Calculated properties

Tc incorporated on the Ge sublattice in rutile GeO2 (most favourable atomic arrangement for each defect charge) was studied in DFT-r2SCAN (remark: the supercell may bias an open shell's anisotropy; not checked against measurements), where its rate of change of the formation energy with equibiaxial tensile strain in (001), charge +2, Fermi level at the top of the valence band equals -74 meV/% and its ∂E_form/∂ε for [100] uniaxial loading with free lateral relaxation, tensile strain positive, charge +2, Fermi energy at the VBM equals -19 meV/%.

Within LAK + Landauer transport, Si at the Σ3 (112)[1-10] twin (coherent, symmetric tilt) in bcc W (substitutional solute on the W site, 1.36 atoms nm⁻²) (remark: the same calculation in r2SCAN missed its lab check on pure metals' clean boundaries; the functionals differ widely on the added resistance; may not be converged) is found to have a ΔRA relative to the clean boundary of 0.24 fΩ m², an areal resistance of 1.35 fΩ m², a mean electron reflection probability of 49.6 % and an areal Landauer conductance of 0.3687 ×10¹⁵ S/m².

Within r2SCAN on HSE06 geometries, Zn incorporated on the Al sublattice complexed with Ge incorporated on the Al sublattice in α-Al2O3 (charge -1, spin 1/2, about C3 symmetry, nucleus: O with 4 Al at 1.83 to 2.00 Å, 4.24 Å from the atom with the most spin, mean of 3 alike) (remark: this charge is never the stable one; in a test radical the isotropic part was over 25% off the all-electron value) is found to have an isotropic hyperfine parameter a for ¹⁷O of -7.11 MHz and an anisotropic ¹⁷O hyperfine coupling constant b (A∥ = a + 2b) of -0.85 MHz.

O incorporated on the C sublattice complexed with B incorporated on the Si sublattice in 4H-SiC (4H polytype, charge +1, Cs symmetry, local vibrational mode: the highest of 2, mostly of atoms other than the defect's B and O, in a phonon gap) was studied in RPBE at r2SCAN's lattice (remark: its lab check passed, but had no case like this), where its harmonic vibrational frequency equals 697 1/cm.

Within DFT-r2SCAN, TiAl (space group P4/mmm) (L1_0 structure under [001] compression, free to relax in all other stress components) (remark: past the first instability in r2SCAN) is found to have a lowest normal-mode frequency of a small supercell at 12% compression strain (center-of-mass translations omitted, negative for an unstable mode) of -2.01 THz.

Within transition-state theory with Eckart tunneling on ωB97M-V//ωB97X-D3(BJ), the gas-phase protolysis Hf(N(CH3)2)3Cp + HI → Hf(N(CH3)2)3I + CpH (remark: this method missed its lab check on rates; a far lower saddle may exist) is found to have a log10 k at 100 °C (high-pressure limit, k in cm³ molecule⁻¹ s⁻¹) of -30.6, a log10 k at 200 °C (high-pressure limit, k in cm³ molecule⁻¹ s⁻¹) of -27.1, a log10 k at 300 °C (high-pressure limit, k in cm³ molecule⁻¹ s⁻¹) of -24.8 and a log10 k at 400 °C (high-pressure limit, k in cm³ molecule⁻¹ s⁻¹) of -23.2.

Within DFT-r2SCAN, InAlP2 (P-4m2) with 3.12% of the P sites occupied by Ge (6.8×10²⁰ cm⁻³) (ordered alloy, neutral dopants in a periodic supercell, undoped r2SCAN lattice parameters, without SOC) (remark: not checked against measurements; the valence band edge is ill-defined) is found to have a calculated average position of the spin-minority impurity-derived gap band with respect to the valence band top of 0.40 eV, a calculated E_min − E_V for the minority-spin impurity band in the band gap of 0.29 eV, a calculated top of the spin-down (minority) in-gap impurity band, referenced to the valence band top of 0.58 eV, a minority-spin in-gap impurity band filling of 1 %, a degree of localisation on Ge of the minority-spin impurity band in the gap of 25 % and a degree of localisation of the minority-spin in-gap impurity band on the atoms neighbouring Ge of 25 %.

Within DFT-HSE06, Au incorporated on the B sublattice in cubic BAs is found to have a max. stable charge state q of 1 e.

Within DFT-HSE06, O vacancy with added N near the amorphous SiO2/amorphous InGaZnO4 interface (5.6 angstroms inside the SiO2 (amorphous) from interface 1) (remark: one site in one model; a metastable level; the passivant doesn't stay bonded at the defect; includes a wider rearrangement of the stack; an unsure charge correction; its depth differs with its charge; this method missed its lab check) is found to have a trap energy E_T − E_V for the +5/+4 transition, with respect to the a-InGaZnO4 valence band of 0.39 eV.

An O atom (bonded to 1 Hf at 1.93 Å and 1 Zr at 1.99 Å with an angle of 102°; 2.4 Å from the defect's centre; 0.2 Å into the amorphous SiO2 from the SiO2/Hf0.5Zr0.5O2 interface nearest the channel's lower face) at interstitial H (charge -1; 2.2 Å into the amorphous SiO2 from the SiO2/Hf0.5Zr0.5O2 interface nearest the channel's lower face) in a stack of Hf0.5Zr0.5O2 on Si(001) with an interfacial SiO2 layer was studied in HSE06 ΔSCF (remark: atoms' shifts narrowly missed their lab check; one small model of the interface), where its ΔBE (O 1s, same atom, with defect minus without) equals -2.18 eV.

gaseous AlMe2(NSi2H6) (name: (disilylamido)dimethylaluminium) was studied in G0W0@ωB97X-D3(BJ)//ωB97X-D3(BJ), where its negative of the energy of occupied level 1 relative to vacuum, counted from the highest, degenerate levels grouped equals 10.0 eV.

Within DFT-HSE06, Ru incorporated on the Al sublattice in AlN (charge -2, spin 3/2, about C3v symmetry, nucleus: Ru with 4 N at 2.16 to 2.21 Å, part of the defect and with the most spin) is found to have an integrated spin magnetization in the atom's Voronoi volume of 2.266 electrons, a local s-channel spin population (PAW-sphere projection) of 0.011 electrons, an atomic p spin population ρ_p (PAW sphere) of 0.055 electrons, an integrated d spin density inside the atomic PAW sphere of 1.878 electrons and a N_f↑ − N_f↓ in the atom's PAW sphere of 0.001 electrons.